## KCrGe3O8 (P-1)
PBE+U results
highest spin moment of any atom: 2.930 μB

## ZrTiH2 (Pm), +0.75% biaxial strain in the (001) plane
DFT-PBE results
distance from Zr to its farthest first-shell neighbor: 2.047 Å
perpendicular strain ε_⊥ along the (001) normal: -0.602 %

## cubic KNaVF6 (potassium sodium vanadium fluoride) (#216), under biaxial strain of +2% in the (001) plane
DFT-PBE results
magnetic moment per atom: 0.11 Bohr magnetons per atom

## CrSnF6 (R-3), on the lattice of CuSnF6
DFT-PBE results
density of states within about 0.2 eV of the Fermi energy: 0.391 states/eV per atom
spin polarization ratio near the Fermi energy: 4.50 %
highest spin moment of any atom: 2.957 μB